Simulation summary

compound, space group, case, theory, isomer shift against Ir metal (Ir) [mm/s], quadrupole splitting (Ir) [mm/s], field gradient Vzz (Ir) [×10²¹ V/m²], field gradient's asymmetry (Ir)
IrCuBi2O8, Cmmm, iridium-193 Mössbauer spectra, DFT-r2SCAN, -0.16, -2.53, -15.6, 0.58
IrPdLaO6, P-31c, iridium-193 Mössbauer spectra, DFT-r2SCAN, 0.06, -4.24, -27.5, 0.00